Computed values

Formula; Space group; Case; Method; Remark; Result
Pd4Fe7PtCo4Ni4; I4mm; -; GGA-PBEsol; -; net magnetic moment μ 1.53 μ_B/atom
marrite (AgPbAsS3); -; point defect P(S) (3-fold site), 1/12 substitution; HSE; doubtful: it includes the strain energy of another functional's geometry; substitution energy E_sub 1.77 eV
Nb6MoCr(100) surface; I4/mmm; 11.3-Å-thick slab; SevenNet-0 (machine-learned potential); -; surface formation energy 2.35 J/m²
C; Fd-3m; (111) surface, 4.1 Å film, hydrogen-capped; GGA-PBEsol; -; E_vac − E_CBM 1.03 eV
Mo10Si5P; C2; neutral point defect Va(Mo) (6-fold site), 32-atom supercell; HSE; -; near-Fermi-level density of states (DOS, window half-width ≈ 0.4 eV) 0.455 states/eV per atom
MgPt4Ni4; I4/mmm; -; DFT-LDA; doubtful: it includes the strain energy of another functional's geometry; formation energy -0.18 eV/atom
Hf3ZrCo4Ni4In4; P-43m; -; HSE; -; V/N 15.6 Å^3/atom
CsC(010) surface; Pnma; 9.8-Å-thick slab; r²SCAN; -; "⟨dNN⟩ 2.229 Å; vertical distance between the film's topmost and bottommost nuclei 8.996 Å; minimum distance between any two atoms 1.260 Å"
LaYAsSb; R3m; -; GGA-PBEsol; -; formation energy -1.38 eV/atom
Pd3AuBi6Sb2(0001) surface; R-3; 4.0-Å-thick slab; MS-B86bl; doubtful: the cells may differ in a second way, such as a distortion that only some of them made, so their differences needn't come from the stated change; near-Fermi-level density of states (DOS, window half-width ≈ 0.2 eV) 0.445 states/eV per atom
Hf2TiS4Se2; C2/m; sheet, 2-layer slab; HSE06+D3; -; "⟨dNN⟩ 2.501 Å; thickness between the outermost atoms 9.274 Å; average spacing between neighboring layers 6.158 Å"
CoMnS3; P2_1/m; -; r²SCAN; doubtful; bulk modulus B0 71 GPa
CaScCu2Ge2; P-3m1; -; HSE03; -; near-Fermi-level density of states (DOS, window half-width ≈ 0.2 eV) 0.359 states/eV per atom
BeAgVO4; I-4; neutral antisite Be on the Ag sublattice, 35-atom cell, from the pure elements; r²SCAN; -; E_form -0.72 eV
Mg2Zn3S4Se(100) surface; I-4m2; 5.8-Å-thick slab; HSE; -; "⟨dNN⟩ 2.348 Å; vertical distance between the film's topmost and bottommost nuclei 4.415 Å; minimum distance between any two atoms 2.283 Å"
YCu3O4; Pm-3n; point defect P(O), 1/16 substitution; r²SCAN; -; near-Fermi-level density of states (DOS, window half-width ≈ 0.4 eV) 0.380 states/eV per atom